{"formula": "Cu7Ag", "sg": "P2/m", "xc": "HISS", "near-Fermi-level density of states (DOS, window half-width ≈ 0.4 eV) [states/eV per atom]": 0.202}
{"formula": "CuRh3Sc4", "sg": "P4/mmm", "case": "neutral copper-on-scandium antisite (Cu_Sc) (14-fold site), 32 atoms per supercell", "xc": "r2SCAN", "near-Fermi-level density of states (DOS, window half-width ≈ 0.4 eV) [states/eV per atom]": 0.463}
{"formula": "C15 Cr2Ta", "case": "tin substitutional on tantalum (Sn_Ta), 1 out of 8", "xc": "LDA", "near-Fermi-level density of states (DOS, window half-width ≈ 0.4 eV) [states/eV per atom]": 0.942}
{"formula": "V2Ti", "sg": "Fd-3m", "xc": "r2SCAN", "near-Fermi-level density of states (DOS, window half-width ≈ 0.4 eV) [states/eV per atom]": 2.230}
{"formula": "Pd2SrBaP2", "sg": "P-3m1", "case": "arsenic substitutional on phosphorus (As_P), 1 out of 8", "xc": "MS2", "near-Fermi-level density of states (DOS, window half-width ≈ 0.4 eV) [states/eV per atom]": 0.492}
{"formula": "Y2Au2Sn", "sg": "P42/mnm", "case": "neutral Au interstitial, 40-atom cell", "xc": "HSE06", "near-Fermi-level density of states (DOS, window half-width ≈ 0.4 eV) [states/eV per atom]": 0.354}
{"formula": "Al4Rh3", "sg": "R-3m", "xc": "HSE06", "near-Fermi-level density of states (DOS, window half-width ≈ 0.4 eV) [states/eV per atom]": 0.358}
{"formula": "In3Y9N2", "sg": "P-3m1", "case": "lead substitutional on indium (Pb_In) (site 2 of 2), 1 out of 6", "xc": "SCAN+rVV10", "near-Fermi-level density of states (DOS, window half-width ≈ 0.4 eV) [states/eV per atom]": 0.728}
{"formula": "CuEuSb", "sg": "P63/mmc", "xc": "PBEsol+SOC", "near-Fermi-level density of states (DOS, window half-width ≈ 0.4 eV) [states/eV per atom]": 1.918, "largest local magnetic moment (spin contribution) [μB]": 6.521, "largest magnitude of the atomic orbital moment μL [μB]": 0.369}
{"formula": "HfSe", "sg": "P63/mmc", "case": "neutral Hf vacancy, 36-atom cell", "xc": "HISS", "near-Fermi-level density of states (DOS, window half-width ≈ 0.4 eV) [states/eV per atom]": 0.270}
{"formula": "PtV4MnC2", "sg": "Immm", "xc": "AM05", "near-Fermi-level density of states (DOS, window half-width ≈ 0.4 eV) [states/eV per atom]": 0.649}
{"formula": "CdAl5Co6Si3", "sg": "P31m", "case": "middle dopant–dopant configuration", "xc": "HSE12s", "near-Fermi-level density of states (DOS, window half-width ≈ 0.4 eV) [states/eV per atom]": 0.468}